Simulation summary

Within HSE06, a neutral native Sr interstitial (Srᵢ) in Ga₄IrRu₂Sr in R-3m, no. 166 (32-atom cell, from the pure elements) (remark: doubtful: it includes the strain energy of another functional's geometry) is found to have an E_f of 3.68 eV. Within r²SCAN, Hf3Si2 in P4/mbm is found to have a cell volume per atom of 17.9 Å^3/atom. Within GGA-PBEsol, the (100) surface plane of MnYSiN in P4/nmm, no. 129 (7.2 Å film) is found to have a work function of 3.61 eV. The (11-20) surface plane of Pd₅Ir in P-6m2, no. 187 (6.8 Å film) was studied in LDA, where its density of states within about 0.2 eV of the Fermi energy equals 1.932 states/eV per atom. Within HSE06, a Rh-on-Co substitution (Rh_{Co}) in GaCoSc₂ in P4/mmm, no. 123 (1 in 8) is found to have a density of states within about 0.4 eV of the Fermi energy of 0.352 states/eV per atom, a DOS spin polarization near E_F of 20.06 %, a total spin moment per cell of 7.835 Bohr magnetons and a maximum local spin moment of 1.796 Bohr magnetons. Ag2Cu4BiAsSe8 in Amm2 was studied in OFR2 (remark: doubtful: it includes the strain energy of another functional's geometry), where its ΔH_mix relative to AgCu₂AsSe₄ (I-42m) and AgCu₂BiSe₄ (I-42m) equals 10.08 meV atom⁻¹. Within r²SCAN+D3(BJ), a neutral missing Hf atom (v_{Hf}) (site 1 of 5) in HfSeTe in P1, no. 1 (30-atom cell, from the pure elements) (remark: doubtful: the cell, or its vacuum, may be too small for this result) is found to have an E_f of 5.23 eV. MnMg₂Br₆ in P-31m, no. 162 was studied in PBEsol+DMFT, where its largest persistent d-electron local moment in the paramagnet equals 4.867 Bohr magnetons and its largest instantaneous d-shell magnetic moment equals 4.880 Bohr magnetons. Within GGA-PBEsol, CsKMgPb in P21/m is found to have a bulk modulus of 11 GPa. Zr₃Al₂Zn₃N₈ in Cm, no. 8 was studied in HSE03, where its calculated largest spacing between adjacent energy levels near the Fermi level equals 2.589 eV and its calculated ε(lowest unoccupied) − ε(highest occupied) equals 2.589 eV. Within GGA-PBEsol, Ti₃HfMg₂O₁₀ in Cm, no. 8 (remark: doubtful) is found to have an electron band mass of 2.53 m_0. Rh₅VTi₆ in C2/m, no. 12 was studied in mBEEF, where its density of states within about 0.4 eV of the Fermi energy equals 0.850 states/eV per atom.